BaRu2P2 (No. 139)
functional: r2SCAN meta-GGA
atomic volume: 19.9 Å³/atom